Simulation summary

| Formula | Symmetry | Method | Mean atomic volume [Å^3/atom] |
|---|---|---|---|
| hexagonal Pt3Pd2Y | P6/mmm, no. 191 | DFT-r2SCAN | 17.9 |
| Se2F | P1 | r2SCAN+rVV10 | 20.4 |